Calculated properties

monoclinic Li2S3Sn (C2/c, No. 15), (001)-oriented surface, outermost layer a half layer of Li, subsurface 3 S, from the bulk band edges by HSE06 -> electron affinity χ 2.74 eV
orthorhombic CaGa2Se4 (Fddd, No. 70), Se self-interstitial (Se(i)), in the growth that favours it most by r2SCAN with HSE06 band edges -> formation energy (charge +2, Fermi level at VBM) -0.53 eV, formation energy (charge +1, Fermi level at VBM) 0.56 eV, formation energy (charge 0, Fermi level at VBM) 1.11 eV, formation energy (charge -1, Fermi level at VBM) 3.32 eV, formation energy (charge -2, Fermi level at VBM) 4.80 eV
triclinic CeHf3O8 (P-1, No. 2), Ce vacancy defect (Vac(Ce)) by r2SCAN with HSE06 band edges -> trap level Et − Ev (-1/-4) 1.97 eV, trap depth Ec − Et (-1/-4) 1.95 eV
tetragonal AlCuSe4Zn2 (I-42m, No. 121), substitutional F impurity at the Se site (F(Se)) by r2SCAN with HSE06 band edges -> emission FWHM at room temperature for hole capture in charge state -1 0.36 eV